With r2SCAN meta-GGA, we obtain for tetragonal In$_4$NbRh$_5$ (P4/mmm, No. 123) a mean atomic volume of 16.3 Å³ per atom.
With r2SCAN meta-GGA, we obtain for TlLa2IO8 (C2/m) a conduction-band effective mass at 7° from the a axis of 0.35 m0, an electron effective mass m$_e$* at 7° from the (001) normal of 0.83 m0 and an electron m* (∥ b) of 1.1 m0.
Calculations on tetragonal Sc$_2$Zn$_2$Zr (P4/mbm, No. 127) with r2SCAN meta-GGA yield a local magnetic moment on Sc of 0.12 μ_B and a local magnetic moment on Zr of 0.36 μ_B.
With r2SCAN+U shifted to the HSE06 gap, we obtain for MnAs2O4 (P42/mbc) a direct optical absorption onset E$_{onset}$ at 1 μm⁻¹ of 4.31 eV, a computed onset energy in excess of the band gap E$_g$ of 0.99 eV, a direct optical absorption onset E$_{onset}$ at 10 μm⁻¹ of 4.78 eV, an α$_{direct}$ at λ = 589 nm of 0.00 per μm and a theoretical maximum power conversion efficiency of a 0.5 μm thick solar cell from direct absorption of 0.4 %.